Calculated properties

## FrRb2Ag3Sb2 (R-3m, #166)
PET-MAD-S 1.6 (machine-learned potential) results
atomic volume: 35.6 Å³/atom

## beta1-Cu3Al (Fm-3m), +1% uniaxial strain along [111]
CHGNet 0.3.0 (machine-learned potential) results
atomic volume: 12.4 Å³/atom

## HfPdNi2Si4 (Pm, #6), +2.4% strain applied along the [001] axis
PET-OMat-S (machine-learned potential) results
atomic volume: 14.0 Å³/atom

## AlB5N6 (P3m1, #156), pressure: 3 GPa
PET-OMat-S (machine-learned potential) results
atomic volume: 6.7 Å³/atom

## Pd4AgAu2 (C2/c, #15)
DFT (r2SCAN) results
atomic volume: 16.0 Å³/atom

## TiRuAl3 (P3m1, #156)
DFT (r2SCAN) results
atomic volume: 16.8 Å³/atom

## Hf2FeCo6 (C2/m, #12)
PET-OMat-S (machine-learned potential) results
atomic volume: 12.8 Å³/atom

## C2H9N4Te4P (Cc, #9), pressure: 2.5 GPa
rVV10 results
atomic volume: 14.5 Å³/atom

## Cr6Ni3Pt (Amm2, #38), pressure: 8 GPa
SevenNet-l3i5 (machine-learned potential) results
atomic volume: 11.3 Å³/atom

## Ba2ZrSnS6 (Pmn21, #31)
DFT (r2SCAN) results
atomic volume: 26.0 Å³/atom

## CaS2 (C2/c, #15)
MACE-MPA-0 (machine-learned potential) results
atomic volume: 22.7 Å³/atom

## PtAuSb2 (P-3m1, #164)
hybrid DFT (HSE06) results
atomic volume: 22.3 Å³/atom